Li-Sc-Tc-Ag compound LiSc2TcAg2 (P4/mmm) by PBEsol => formation energy -0.27 eV atom⁻¹
Na2 Nb2 O21 P6 (P63/m) by r2SCAN => density 2.76 g/cm3, E_hull (compound itself excluded from the hull) -30 meV atom⁻¹, cohesive energy of the solid 5.57 eV atom⁻¹
LiLuTl2 (P4/mmm) by linear response in PBEsol => electron-phonon mass enhancement parameter λ 0.42
Pa-Sc-Os compound PaScOs2 (Fm-3m) by PBEsol, Reuss's bound at 300 K => PBEsol Reuss bulk modulus KR at 300 K 181 GPa